compound & space group & functional & colour CIELAB (L*) & colour CIELAB (a*) & colour CIELAB (b*) & colour CIELAB (C*) \\
\hline
Y4GaSiN & #63 & r2SCAN & 71 & 5 & 5 & 7 \\